Simulation summary

We ran r2SCAN meta-GGA on tetragonal CeC₂ and found that its elongation of the crystal's equilibrium form is 1.37, its flatness of the Wulff construction is 1, its surface area fraction of the dominant form on the equilibrium crystal shape is 72 %, its weighted surface energy of the Wulff shape is 0.85 J m⁻² and its E_f of a 5 nm nanoparticle is -0.187 eV per atom.

We ran r2SCAN+D4 on YTe2S (Cmcm) and found that its sliding energy barrier is 3.63 meV/Å² and its sliding barrier ΔE_slide (larger value if there are two inequivalent gaps) is 3.63 meV/Å².

We ran r2SCAN meta-GGA on a monoclinic Ti₂BaO₅(001) slab (C2) (another termination) and found that its E_surf is 1.00 J m⁻².

We ran r2SCAN+rVV10 on a neutral Se monovacancy (VSe) in monoclinic Sn₂K₂Se₅ (C2/c) and found that its ΔM_tot per vacancy is 0.00 Bohr magnetons.

When trigonal V₂Tl₂Rb₂O₇ (P3̄m1) is calculated with r2SCAN+U, the E_f is -2.12 eV per atom.

When hexagonal YK₃Si₂O₇ (P6₃/mcm) is calculated with r2SCAN meta-GGA, the rigidity modulus is 50 GPa and the modulus of elasticity is 128 GPa.

We ran r2SCAN meta-GGA on trigonal Ga₂TcSc₃ (P3̄m1) and found that its E_f is -0.63 eV per atom.

We ran r2SCAN meta-GGA on monoclinic Ga₃RhU₂ (Cm) and found that its mean atomic volume is 19.8 Å³/atom.